regular Si–Si bond with an extra H near the interface of SiO₂ on Si₀.₂₅Ge₀.₇₅(001) at its own relaxed lattice constant, 0.7 Å into the Si0.25Ge0.75 from interface 2
functional: r²SCAN
remark: one site in one model; the passivant doesn't stay bonded at the defect; the defect moves or rebonds away from this site; its rebonding leaves an atom further out short of a bond; this method missed its lab check
d(Si-H), q = -1: 1.509 angstrom
harmonic Si-H stretching-mode wavenumber (q = -1): 2058 1/cm
anharmonic Si-H stretch vibration wavenumber, q = -1: 1989 1/cm
harmonic ν̃(Si–D) for defect charge -1: 1480 1/cm
anharmonic Si-D stretch wavenumber at charge state -1: 1445 1/cm